DFT results

We ran r2SCAN on Rh2Ru2Tc3V [Pmm2, no. 25] and found that its theoretical band gap is 0.00 eV.
We ran r2SCAN on Ca3K2Ge8 [R-3m, no. 166] and found that its theoretical band gap is 0.97 eV.
When RbAlSe2O8 [C2/m, no. 12] is calculated with DD-r2SCANH with spin-orbit coupling, the theoretical band gap is 8.51 eV.
When Th2YHO5 [P3m1, no. 156] is calculated with r2SCAN, the theoretical band gap is 4.30 eV.
We ran r2SCAN on TaKSe3 [Pna21, no. 33] and found that its theoretical band gap is 0.00 eV.
When Cd2CO6Se [P21/m, no. 11] is calculated with HSE06, the theoretical band gap is 4.69 eV.
We ran HSE06+D3 on α-TiNBr [Pmmn] and found that its theoretical band gap is 1.59 eV.
When BaGeTeO6 [P-6c2, no. 188] is calculated with HSE06, the theoretical band gap is 5.00 eV.